DFT results

single bismuth adatom at a close-packed step of Rh(100); GGA-PBEsol; adsorption energy difference between the foot of the step and the terrace (step minus terrace, negative if the step is favored) -0.220 eV
one Co adatom at the A step of Ir(111), the step with a square microfacet; r2SCAN+rVV10; adsorption energy difference between the foot of the step and the terrace (step minus terrace, negative if the step is favored) -1.228 eV
one Mo adatom at the A step of Pt(111), the step with a square microfacet; GGA-PBEsol (remark: the adatom is metastable, as it's lower once it enters or rearranges the surface; functionals disagree on its spin); adsorption energy difference between the foot of the step and the terrace (step minus terrace, negative if the step is favored) -1.500 eV
one Ag adatom at the A step of Ru(0001), the step with a square microfacet; RPBE; adsorption energy difference between the foot of the step and the terrace (step minus terrace, negative if the step is favored) -0.482 eV
one adsorbed bismuth atom at a step with a triangular microfacet (B type) on the (111) surface of palladium; GGA-PBEsol (remark: the program warned about an electronic state); adsorption energy difference between the foot of the step and the terrace (step minus terrace, negative if the step is favored) -0.875 eV
single titanium adatom at a close-packed step of Al(100); RPBE (remark: the adatom is metastable, as it's lower once it enters or rearranges the surface); adsorption energy difference between the foot of the step and the terrace (step minus terrace, negative if the step is favored) -0.516 eV
one adsorbed rhodium atom at a step with a triangular microfacet (B type) on the (111) surface of silver; r2SCAN+rVV10 (remark: the adatom is metastable, as it's lower once it enters or rearranges the surface); adsorption energy difference between the foot of the step and the terrace (step minus terrace, negative if the step is favored) -0.921 eV
one Sn adatom at the A step of Hf(0001), the step with a square microfacet; RPBE (remark: the slab's magnetism may be an artefact); adsorption energy difference between the foot of the step and the terrace (step minus terrace, negative if the step is favored) -0.555 eV
single iron adatom at a close-packed step of Cu(100); GGA-PBEsol; adsorption energy difference between the foot of the step and the terrace (step minus terrace, negative if the step is favored) -0.531 eV
single bismuth adatom at a close-packed step of Ta(110); RPBE; adsorption energy difference between the foot of the step and the terrace (step minus terrace, negative if the step is favored) -0.554 eV
single zinc adatom at a close-packed step of V(110); r2SCAN+rVV10 (remark: the program warned about an electronic state); adsorption energy difference between the foot of the step and the terrace (step minus terrace, negative if the step is favored) -0.146 eV
a single Pt adatom at an A step (with a square microfacet) of Ni(111); RPBE; adsorption energy difference between the foot of the step and the terrace (step minus terrace, negative if the step is favored) -0.981 eV
single cobalt adatom at a close-packed step of Mo(110); r2SCAN+rVV10 (remark: functionals disagree on its spin; the slab's magnetism may be an artefact); adsorption energy difference between the foot of the step and the terrace (step minus terrace, negative if the step is favored) -0.547 eV
single indium adatom at a close-packed step of Au(100); r2SCAN+rVV10; adsorption energy difference between the foot of the step and the terrace (step minus terrace, negative if the step is favored) -0.123 eV